[r2SCAN meta-GGA] P substituting for Al at the Σ5 (210)[001] symmetric tilt grain boundary in RuAl with the CsCl structure, solute on the Al site 0.2 Å away from the interface plane, boundary area of 1.19 nm² per solute atom (remark: not checked against measurements): segregation energy from a substitutional site in bulk RuAl (negative if bound) = -0.27 eV